Simulation summary

Compound  Symmetry  Theory  Remark  net magnetization [μ_B/atom]
KCa2Au4  I4/mmm  r²SCAN  -  0.00
KZrNTe  P4/nmm  r²SCAN  -  0.00
Li2ZnTi21Se42I  R3  r²SCAN+rVV10  -  0.00
Nb2Se3  P63/mmc  r²SCAN+rVV10  -  0.00
Li5CuCo3Si3O12  Pc  r²SCAN+U  -  0.00
Ag3Sb  Pmmn  r²SCAN  -  0.00
Sr7Zn5Si5  P-6m2  r²SCAN+rVV10  -  0.00
RuVO2F6  Amm2  r²SCAN+rVV10  -  0.00
Y6Hf12Ga4N9  P-1  r²SCAN  -  0.00
corundum-type In2O3  R-3c  r²SCAN+rVV10  -  0.00
CaY11Rh6Pt30  P-3m1  r²SCAN  the magnetic order is undecided  0.03
HfMo3Cl10  C2/m  r²SCAN+rVV10  -  0.00
Li2Cd3S4  P42/nmc  r²SCAN+rVV10  -  0.00
CuTa12Mo11O48  Fmm2  r²SCAN+U  -  0.00
La12Nb3ReO28  Pm  HSE06  the magnetic order is undecided  0.05
W5Ge3  P4/nmm  r²SCAN  -  0.00